First-principles data

Compound; Space group; Theory; Result
KInTe2; No. 140; r²SCAN+rVV10; "gap slope with pressure -38.6 meV/GPa; theoretical gap slope with log volume 0.82 eV; theoretical least direct gap slope with log volume 0.35 eV; hydrostatic bulk modulus 21.4 GPa"
Cu2AlSe3; No. 9; r2SCAN; states at the Fermi level 0.52 per eV per atom
Cu2ZnAlSe4; No. 121; r2SCAN; "unscreened plasma energy of free electrons 2.56 eV; least unscreened plasma energy over polarisations 2.25 eV; lowest plasmon 1.45 eV; width of clear window above plasmon 0.41 eV; sunlight absorbed by an opaque piece 71 %; daylight through a 10 nm film 91 %"
Mn2BrF3; No. 164; r²SCAN+U+rVV10; electron effective mass 0.44 electron masses
CrMoO4Cl; C2/m; r²SCAN+U; formation energy -1.93 eV per atom
Cs2CmBr6; No. 164; r²SCAN+rVV10; "nearest neighbours (Cm–Br) 2.79 Å; nearest neighbours (Cs–Br) 3.82 Å"
ordered Mg0.5Zn2.5Ga4; No. 82; r2SCAN; "absorption of a small sphere in water (400 to 700 nm) 5.5 μm²/μm³; absorption of a small sphere in water (700 to 1350 nm) 1.7 μm²/μm³"
ReO3F; No. 13; r²SCAN + SOC; "valence spin splitting 0.00 meV; valence spin splitting coefficient α 0.00 eV Å; conduction spin splitting 0.00 meV; conduction spin splitting coefficient α 0.00 eV Å"